| Crystal | Space group | System | Theory | Remark | Result |
|---|---|---|---|---|---|
| triclinic C6H12N2O8 | P-1, no. 2 | - | HSE06+D3 | - | calculated energy gap 5.40 eV |
| monoclinic Pd8Sn2Bi | C2/m, no. 12 | +1.6% uniaxial strain along [100] | PBEsol | - | density of electronic states g(E) within roughly 0.4 eV on either side of the Fermi level 0.472 states/eV per atom; strain energy 0.990 meV per atom; uniaxial tensile stress (negative in compression) 1.259 GPa |
| tetragonal Cs4KCuO2S | P4/mmm, no. 123 | - | r2SCAN | doubtful | hole eff. mass (directional harmonic avg.) 2.215 m₀ |
| orthorhombic MnAu5 | Pmmn, no. 59 | spins alternating (010) planes | PBEsol | - | density of electronic states g(E) within roughly 0.4 eV on either side of the Fermi level 0.370 states/eV per atom; largest atomic spin magnetic moment 3.985 μB; energy relative to the FM-initialized state 12.17 meV per Mn atom |